Computed values

Compound; Symmetry; Case; Theory; Work function [eV]
tetragonal FePt₂(001); I4₁/amd, no. 141; 5.7-Å-thick slab; LDA; 5.23
TiAg₂Al; -; (110) slab, thickness ≈ 8 Å; vdW-DF-C09; 4.09